First-principles data

V2AlC in P63/mmc, Cd on C's site by optB86b-vdW on r²SCAN geometries (remark: not checked against measurements) => Cd impurity formation energy, referenced to bulk Cd and diamond 8.61 eV